First-principles data

r²SCAN run on CoPt₂S₄ in Imma finished: Co–S nearest-neighbor distance = 2.26 angstrom, Pt–S nearest-neighbor distance = 2.31 angstrom
r2SCAN+rVV10 run on Pt2Te3 in R-3c finished: reflection dip wavelength λ_dip = 610 nm, R at the reflectance dip = 49 %
r2SCAN+U run on CeTaV₂O₆ in R3 finished: magnetic polarization J = 0.094 T
r2SCAN+U run on HgNiF₆ in R3̄ finished: stiffness matrix element C15 = 14.6 GPa
r2SCAN+rVV10 run on NiInHfTe₃ in P2₁/m finished: Ni 3d partial density of states at the Fermi level per eV per Ni atom = 0.94, In 5s partial density of states at the Fermi level per eV per In atom = 0.13, In 5p partial density of states at the Fermi level per eV per In atom = 0.052, Hf 5d partial density of states at the Fermi level per eV per Hf atom = 0.43, Te 5s partial density of states at the Fermi level per eV per Te atom = 0.009, Te 5p partial density of states at the Fermi level per eV per Te atom = 0.31
r2SCAN shifted to the HSE06 gap run on Yb₂O₂(CO₃) in Cmcm finished: energy at which direct absorption first reaches 1 per micrometre = 4.71 eV, computed blueshift of the absorption onset from the bandgap = 0.09 eV, energy at which direct absorption first reaches 10 per micrometre = 5.06 eV, direct optical absorption coefficient α at λ = 589 nm = 0.00 per μm, limiting efficiency of a 0.5-micrometre-thick solar cell based on the direct absorption spectrum = 0.0 %
r²SCAN run on Mg₃Zn₃In₈ in Immm finished: reflection dip wavelength λ_dip = 620 nm, R at the reflectance dip = 80 %
r2SCAN shifted to the HSE06 gap run on Mg₃Sc₂UN₆ in C2/m finished: refractive index in the long-wavelength limit = 2.56, ε∞ = 6.57, real refractive index (589 nm) = 2.72, optical anisotropy Δn in the long-wavelength limit = 0.175, 589 nm birefringence = 0.201, energy at which direct absorption first reaches 1 per micrometre = 2.91 eV